Simulation summary

CF2GdKO3 [Fddd]; r2SCAN meta-GGA; conduction-band density-of-states effective mass: 10 m_0; conduction band effective density of states N_c at 300 K: 8.1e+20 cm⁻³; energy of the next same-spin conduction band above the lowest conduction band: 0.00 eV; energy separation to the opposite-spin conduction band minimum: 0.99 eV; m_h*: 11 m_0; hole DOS effective mass: 10 m_0
AlCu2Hf [P63/mmc]; r2SCAN meta-GGA; bulk modulus: 146 GPa